DFT results

* Cu₂GaTe₃ (#9), (110) facet: DFT-r2SCAN (remark: on the Te side of (110), nearest to Te) r2SCAN E_act for surface dissociation of H₂ (gas-phase initial state) 0.69 eV, H₂ dissociation TS energy (r2SCAN) 0.69 eV
* Hf₃ZrN (#31), (010) facet: the study of a molecule's splitting in DFT (r2SCAN, on a path from the gas that only a learned potential relaxed) (remark: on (010)) r2SCAN E_act for surface dissociation of H₂ (gas-phase initial state) 0 eV
* Ba₃CuZn₃ (#44), (001) facet: DFT-r2SCAN (remark: on the first side of (001), next to Ba and Zn) r2SCAN E_act for surface dissociation of H₂ (gas-phase initial state) 0.188 eV, H₂ dissociation TS energy (r2SCAN) 0.19 eV, adsorption energy ΔE_ads of H₂ dissociated into neighboring fragments, calculated with r2SCAN -0.75 eV
* Zr₄BN (#74), (101) facet: the study of a molecule's splitting in DFT (r2SCAN, on a path from the gas that only a learned potential relaxed) (remark: on (101)) r2SCAN E_act for surface dissociation of H₂ (gas-phase initial state) 0 eV
* Y₃Ni₆Al₂ (#229), (110) facet: the study of a molecule's splitting in DFT (r2SCAN, on a path from the gas that only a learned potential relaxed) (remark: on the YNiAl side of (110)) r2SCAN E_act for surface dissociation of H₂ (gas-phase initial state) 0 eV
* NbWB2 (Amm2), (111) surface: DFT-r2SCAN (remark: on the WB side of (111), with the saddle 0.35 eV below the gas) r2SCAN E_act for surface dissociation of H₂ (gas-phase initial state) 0 eV
* Li3Pb (Fm-3m), (111) surface: DFT-r2SCAN (remark: on (111), next to Li and Pb) r2SCAN E_act for surface dissociation of H₂ (gas-phase initial state) 0.68 eV, adsorption energy ΔE_ads of H₂ dissociated into neighboring fragments, calculated with r2SCAN 0.41 eV, H₂ dissociation TS energy (r2SCAN) 0.68 eV
* Cu₃Sn (#194), (0001) facet: DFT-r2SCAN (remark: on (0001), next to Cu) r2SCAN E_act for surface dissociation of H₂ (gas-phase initial state) 0.861 eV, H₂ dissociation TS energy (r2SCAN) 0.86 eV
* Y₈Rh₅C₁₂ (#12), (201) facet: DFT-r2SCAN (remark: on the Y side of (201), with the saddle 0.21 eV below the gas) r2SCAN E_act for surface dissociation of H₂ (gas-phase initial state) 0 eV
* CuHgTe₂ (#122), (103) facet: DFT-r2SCAN (remark: on (103), next to Te) r2SCAN E_act for surface dissociation of H₂ (gas-phase initial state) 1.036 eV, H₂ dissociation TS energy (r2SCAN) 1.04 eV
* YNiGe (Pnma), (101) surface: DFT-r2SCAN (remark: on (101), with the saddle 0.11 eV below the gas) r2SCAN E_act for surface dissociation of H₂ (gas-phase initial state) 0 eV
* AgHg₂GaTe₄ (#121), (102) facet: DFT-r2SCAN (remark: on (102), next to Ga and Te) r2SCAN E_act for surface dissociation of H₂ (gas-phase initial state) 1.065 eV, H₂ dissociation TS energy (r2SCAN) 1.07 eV, adsorption energy ΔE_ads of H₂ dissociated into neighboring fragments, calculated with r2SCAN 0.20 eV